Calculated properties

Calculations on AgAuAl2S4 [I-4, #82] with r2SCAN meta-GGA (remark: doubtful: the cell and its end members may not have kept one structure) yield an energy relative to the composition-weighted average of AgAlS2 and AuAlS2 in their I-42d forms of -0.578 meV/atom.